[PET-MAD-S 1.6 (machine-learned potential)] Pd8SnSb2 (space group C2/m): Hill-averaged shear modulus G_H = 32.31 GPa, VRH-averaged elastic modulus E = 89.48 GPa, polycrystalline Poisson's ratio ν (Hill average) = 0.385, longitudinal sound speed in the polycrystalline material = 3.975 km/s, transverse elastic wave velocity in the polycrystal = 1.720 km/s, Debye temperature derived from elastic moduli = 226.0 K
[PBEsol] monoclinic FrRbK2BrCl3 (space group Pm): Hill-averaged shear modulus G_H = 7.83 GPa, VRH-averaged elastic modulus E = 20.17 GPa, ω_max(Γ) of the simulation cell = 147.9 cm-1, energy relative to the composition-weighted average of FrRbK2Cl4 and FrRbK2Br4 in their P2/m forms = 1.648 meV atom⁻¹, polycrystalline Poisson's ratio ν (Hill average) = 0.288, longitudinal sound speed in the polycrystalline material = 2.821 km/s
[SevenNet-0 (machine-learned potential)] rhombohedral CaSnN2 (space group R-3m): Hill-averaged shear modulus G_H = 52.60 GPa, VRH-averaged elastic modulus E = 138.5 GPa, C11 = 208.4 GPa, C12 = 91.70 GPa, C13 = 70.89 GPa, C33 = 250.4 GPa
[SevenNet-l3i5 (machine-learned potential)] monoclinic Zn4STe3 (space group Cm): Hill-averaged shear modulus G_H = 19.68 GPa, VRH-averaged elastic modulus E = 52.06 GPa, polycrystalline Poisson's ratio ν (Hill average) = 0.323
[EAM (force field)] monoclinic NiPt7Al4 (space group Pm) (remark: doubtful: it relaxed to a cell whose proportions differ from the given one's by over 8%): Hill-averaged shear modulus G_H = 59.85 GPa, VRH-averaged elastic modulus E = 164.4 GPa, ω_max(Γ) of the simulation cell = 303.3 cm-1, energy relative to the composition-weighted average of Pt2Al and Ni2Al in their Pnma forms = -26.06 meV atom⁻¹, polycrystalline Poisson's ratio ν (Hill average) = 0.373, longitudinal sound speed in the polycrystalline material = 4.530 km/s
[EAM (force field)] FePd6Au5 (space group Cmmm): Hill-averaged shear modulus G_H = 41.51 GPa, VRH-averaged elastic modulus E = 115.6 GPa, polycrystalline Poisson's ratio ν (Hill average) = 0.393, longitudinal sound speed in the polycrystalline material = 3.947 km/s, transverse elastic wave velocity in the polycrystal = 1.657 km/s, Debye temperature derived from elastic moduli = 224.4 K
[PET-OMat-S (machine-learned potential)] tetragonal Ta2Nb2Mn (space group I4/mmm): Hill-averaged shear modulus G_H = 49.03 GPa, VRH-averaged elastic modulus E = 135.9 GPa, C11 = 303.0 GPa, C12 = 149.3 GPa, C13 = 148.7 GPa, C33 = 283.9 GPa
[EAM (force field)] trigonal TiTaW (space group P3m1): Hill-averaged shear modulus G_H = 76.34 GPa, VRH-averaged elastic modulus E = 199.9 GPa, C11 = 293.2 GPa, C12 = 120.0 GPa, C13 = 105.5 GPa, C33 = 323.3 GPa